Compound, Symmetry, Method, Elastic modulus C44 [GPa], Voigt-Reuss-Hill Poisson ratio ν_VRH, Polycrystalline P-wave velocity [km/s], Transverse elastic wave velocity in the polycrystal [km/s], Elastic Debye temperature θD [K]
TiAs, Fm-3m, LDA, 44.27, 0.273, 6.137, 3.429, 447.3
MnRu3, P4/mmm, PET-OMat-S (machine-learned potential), 172.9, 0.093, 5.197, 3.481, 478.6